Calculated properties

Within GGA-PBEsol, Rb2TaBr6 [Fm-3m, cubic] (using the Cs2TaBr6 cell parameters) is found to have a K_0 of 9 GPa.
Nb2Pt2GeSi [Pmc21] was studied in PET-OMat-S (machine-learned potential), where its K_0 equals 204 GPa.